Simulation summary

With r2SCAN meta-GGA, we obtain for Pd6In2Te (P-62m) a cell volume per atom of 17 Å3/atom.

With r2SCAN+U, we obtain for Rb4CaPu3O8 (R-3m) a density of states at the Fermi level of 0.28 per eV per atom.